Calculations on an In atom (bonded to 6 O; 3.87 Å from the defect) at an O vacancy (charge 0; the missing O was bonded to 1 In, 1 Ga and 2 Zn; nearest metals In at 1.5 Å, Ga at 1.8 Å, Zn at 2.2 Å, Zn at 2.7 Å and Ga at 3.5 Å) in amorphous InGaZnO4 generated with a cooling rate of 3 K/ps with LAK on r2SCAN geometries (remark: such values missed their lab check, which had only other elements; a learned potential made the glass; includes a lasting rearrangement of the glass) yield an indium-115 quadrupolar coupling C_Q of -138 MHz.